Simulation summary

Compound & Space group & System & Method & Remark & Result \\
\hline
theta-Al2O3 & C2/m & vacancy of O, on the O site with 3 Al neighbours at a mean 1.83 Å, net spin 0 μB at charge +2 and 1 μB at charge +1 & DFT-r2SCAN & one charge is never the lowest (negative U); one vibration describes it poorly; such values missed their lab check & Huang Rhys factor (charge +2, from the geometry of charge +1) 58; effective phonon energy (charge +2, along the +2/+1 configuration coordinate) 37 meV; Huang Rhys factor (charge +1, from the geometry of charge +2) 52; effective phonon energy (charge +1, along the +2/+1 configuration coordinate) 39 meV; emission width at 0 K (electron capture at charge +2) 0.49 eV \\
pristine GaAs(110) & - & surface As atom (bonded to 3 Ga, and to Ti of the adsorbate; 0.3 Å below the adsorbate-free surface's top heavy atom) beside the adsorbed product of the step TiCl4 → TiCl3* + Cl*, coverage = 0.74/nm2 & HSE06 ΔSCF on r2SCAN+rVV10 geometries & its lab check passed, but had no case like this; the product may have lower forms & core-level As 3d5/2 binding-energy shift (relative to the substrate's own line) 0.32 eV \\